DFT results

We ran r2SCAN+U+rVV10 on MnFe2Br8 (C2/m) and found that its me* along b is 9.5 m0 and its me*[001] is 19 m0.